Simulation summary

formula  symmetry  case  method  remark  formation energy with Fermi level in mid gap [eV]
Ba4Ta2O9  P63/m, hexagonal  La substitutional on Ba, Wyckoff position 2b at (0, 0, 0), most favourable chemical potential limit for the defect  r2SCAN with HSE06 band edges  further charges may be stable  -0.77
InNbO4  P2/c  W on Nb's site, in the growth that favours it most  r2SCAN with HSE06 band edges  -  -1.23
Ba2SrWO6  C2/m, monoclinic  La substitutional on Ba, at the defect's most favorable μ limit  r2SCAN with HSE06 band edges  further charges may be stable  -0.66
c-indium oxide  -  Fe substitutional on In, Wyckoff position 8a at (0, 0, 0), chemical potentials most favourable to the defect  r2SCAN with HSE06 band edges  -  0.52
BaNiO2  Cmcm, orthorhombic  Ba-on-Ni antisite, at the defect's most favorable μ limit  r2SCAN with HSE06 band edges  further charges may be stable  2.93
Ca2Al2Hf2O9  Pbcn, orthorhombic  Si substitutional on Al, at the defect's most favorable μ limit  r2SCAN with HSE06 band edges  -  -0.85
lanthanum niobate  I41/a, tetragonal  La-on-Nb antisite, at the defect's most favorable μ limit  r2SCAN with HSE06 band edges  further charges may be stable  0.22
Ca4P6O19  P-1, triclinic  N substitutional on O, 2i site at (0.39, 0.73, 0.72), under the growth conditions most favorable for the defect  r2SCAN with HSE06 band edges  -  0.52
Sr2TaN3  Cmc21, orthorhombic  W substitutional on Ta, at the defect's most favorable μ limit  r2SCAN with HSE06 band edges  further charges may be stable  -0.25
MgCd3O4  Pmmm, orthorhombic  Li substitutional on Cd, on the 2t position at 0.5, 0.5, 0.24, under the growth regime that favours it most  r2SCAN with HSE06 band edges  -  0.82
cubic perovskite CsCaF3  Pm-3m  interstitial Ca, in the growth that favours it most  r2SCAN with HSE06 band edges  -  -0.96
CaAlTaO5  C2/c, monoclinic  Mn substitutional on Ta, at the defect's most favorable μ limit  r2SCAN with HSE06 band edges  -  0.57